Calculated properties

We ran MACE-MPA-0 (machine-learned potential) on RbGeBrI₂ (space group Cm) and found that its lowest optical phonon at the zone centre (negative if imaginary) is 18.07 cm⁻¹.